Simulation summary

* tetragonal MgZr2Ga2 (001) [P4/mbm]: the study of adsorption in HSE06 (starting from r2SCAN's structures) adsorption energy of N by HSE06 -3.70 eV
* Nb5In2 [I4/mmm], (107) surface: the study of adsorption in HSE06 (starting from r2SCAN's structures) adsorption energy of N by HSE06 -2.83 eV
* tetragonal tungsten disilicide (001): the study of adsorption in HSE06 (starting from r2SCAN's structures) adsorption energy of N by HSE06 -0.76 eV, adsorption energy of O by HSE06 -0.29 eV, adsorption energy of N less that of O by HSE06 -0.474 eV
* tetragonal Ba2Zn3Ge5 (001) [P-4m2]: the study of adsorption in HSE06 (starting from r2SCAN's structures) adsorption energy of N by HSE06 0.14 eV